{"formula": "O3RbV", "sg": "No. 57", "xc": "PBE", "ρ [g/cm3]": 3.31, "decomposition energy ΔEd (compound minus competing phases) [meV per atom]": -20, "cohesive energy (E_coh) [eV atom⁻¹]": 5.47}
{"formula": "B2H3Zr2", "sg": "No. 166", "xc": "PBE", "modulus of elasticity in shear [GPa]": 112, "elastic modulus [GPa]": 282}
{"formula": "Na2Pt3Tl2", "sg": "No. 191", "xc": "r2SCAN", "formation energy [eV atom⁻¹]": -0.2}
{"formula": "Cs2AgBiF6", "sg": "Fm-3m", "xc": "HSE06", "theoretical band gap Eg [eV]": 4.4}
{"formula": "Gd2Na4O5", "sg": "No. 139", "xc": "r2SCAN", "formation energy [eV atom⁻¹]": -2.3}
{"formula": "CoF6MgMn", "sg": "No. 102", "xc": "r2SCAN+U", "theoretical band gap Eg [eV]": 3.4}
{"formula": "Li2MnP", "sg": "No. 129", "xc": "r2SCAN", "cell volume per atom [Å3/atom]": 18}
{"formula": "Na2Pd4Pt3S8", "sg": "No. 71", "case": "gap: HSE06, wavelength: 2000, thickness: 500", "xc": "r2SCAN+rVV10 with independent particles and HSE06's gap, where absorption reaches 1 per μm", "remark": "by direct transitions alone, 0.47 eV above the indirect gap", "absorption onset (α = 1 μm⁻¹) [eV]": 1.68}
{"formula": "HgPb4S5", "sg": "No. 38", "xc": "r2SCAN+rVV10", "cell volume per atom [Å3/atom]": 26}
{"formula": "LiSnZr", "sg": "No. 194", "xc": "r2SCAN", "modulus of elasticity in shear [GPa]": 64, "elastic modulus [GPa]": 153}
{"formula": "GaLiO2", "sg": "No. 36", "case": "non-spin-polarized", "xc": "r2SCAN+U", "ρ [g/cm3]": 5.01, "measured": "GaLiO2 (orthorhombic, Pna21): density = 4.175 g/cm³"}
{"formula": "Br2CTi2", "sg": "No. 164", "xc": "r2SCAN+rVV10", "net magnetization [μB/atom]": 0.0}